First-principles data

Formula & Space group & Functional & Volume per atom [A^3/atom] \\
\hline
TlMnIn$_{2}$O$_{6}$ & P1, triclinic & r²SCAN+U & 12.6 \\